Calculated properties

| Crystal | Space group | Case | Method | Remark | Result | observed |
|---|---|---|---|---|---|---|
| titanium monosilicide | Cmmm | - | DFT (PBEsol) | - | cell volume per atom 14.1 Å³/atom | - |
| auric oxide | Fdd2 | N_O center (2-fold site), with 5.56% nitrogen | DFT (PBE) | - | calculated largest eigenvalue gap in the neighborhood of the Fermi level 0.838 eV; calculated ε(lowest unoccupied) − ε(highest occupied) 0.838 eV | - |
| VNbAs2Br2 | Cm | sheet, 1 layer | DFT (PBE) | - | net spin moment 0.22 Bohr magnetons per atom | - |
| 1T-titanium ditelluride | - | atomically thin sheet, 1 monolayer | DFT-LDA | - | cleavage energy 0.33 J m⁻² | - |
| Ga₂AlInO₆ | R3 | - | DFT (PBE) | doubtful: it includes the strain energy of another functional's geometry | mixing energy relative to InAl₃O₆ and InGa₃O₆ in the R3 structure 3.699 meV per atom | - |
| PbSiGe₂ (112̄0) surface | P3m1 | 6.3 Å slab | DFT (PBEsol) | - | workfunction 4.89 eV | - |
| CoRuSi₂ (100) surface | P2₁ | 13.8 Å slab | r2SCAN meta-GGA | doubtful | workfunction 4.46 eV | - |
| In₂Ag₃Au₃ | P2 | Ag_Au (q = 0) center (next to 6 Ag and 6 Au), calculated in a cell of 32 atoms | r2SCAN meta-GGA | - | near-Fermi-level density of states (DOS, window half-width ≈ 0.4 eV) 0.276 states/eV per atom | - |
| TiHfSi₄ | Amm2 | Ti_Hf (q = 0) center, 30-atom host supercell, chemical potentials taken from the elemental phases | DFT (PBEsol) | - | formation energy 0.09 eV | - |
| AlGaAsSb | P3m1 | Cd_Al center, 1 of 9 replaced | DFT (PBEsol) | doubtful | substitution energy 0.87 eV | - |
| Cu₂Zn₃Ca | Cmmm | - | MS2 | - | near-Fermi-level density of states (DOS, window half-width ≈ 0.4 eV) 0.382 states/eV per atom | - |
| iron rhodium | - | slab model of the (110) surface, t ≈ 8 Å, outermost Fe atoms replaced with Mg | DFT (PBE) | - | workfunction 4.16 eV | - |
| MoN | P63/mmc | (10-10) surface, 5.0 Å film | r2SCAN meta-GGA | - | specific surface energy 2.06 J m⁻² | - |
| cubic silver(I) oxide (111) surface | Pn3̄m | 8.1 Å slab | DFT-LDA | - | calculated electronic band gap 0.52 eV | bulk Ag2O (Pn-3m): band gap = 1.2 eV (approximate value) |
| Ge₃Si₂C | Cm | As_Ge center (next to 1 C), 1 of 18 replaced | DFT (PBEsol) | - | near-Fermi-level density of states (DOS, window half-width ≈ 0.4 eV) 0.127 states/eV per atom | - |
| TiVGe2Si2 | C2 | (100) surface, 6.2 Å film | DFT (PBEsol) | - | calculated electronic band gap 0.00 eV | - |
| Al₂GaP₂As | Imm2 | - | HSE06 hybrid DFT | - | calculated electronic band gap 2.11 eV | - |
| cubic Sn₃Y (111) surface | - | 10.7 Å slab | WC | doubtful | near-Fermi-level density of states (DOS, window half-width ≈ 0.2 eV) 0.489 states/eV per atom | - |
| platinum disulfide | P3̄m1 | atomically thin sheet, 1 monolayer | PBE+D3(BJ) | - | electron affinity (EA) 4.52 eV | - |
| B11 TiAg | P4/nmm | (100) surface, 7.2 Å film | DFT (PBEsol) | - | calculated electronic band gap 0.00 eV | - |
| NiPdSi₂ (001) surface | P2₁ | 4.6 Å slab | DFT (PBEsol) | - | avg. NN distance rNN 2.382 Å; film thickness measured between the outermost atomic centers 2.611 Å; shortest interatomic distance 2.359 Å | - |
| MnP-type chromium phosphide (100) surface | - | 10.6 Å slab | DFT (PBEsol) | doubtful | specific surface energy 2.89 J m⁻² | - |
| InPN2 | P3m1 | - | DFT-LDA | - | near-Fermi-level density of states (DOS, window half-width ≈ 0.2 eV) 0.227 states/eV per atom | - |
| ZnCdMgO₃ (010) surface | Cm | 5.0 Å slab | DFT (PBEsol) | - | avg. NN distance rNN 1.926 Å; film thickness measured between the outermost atomic centers 3.434 Å; shortest interatomic distance 1.836 Å | - |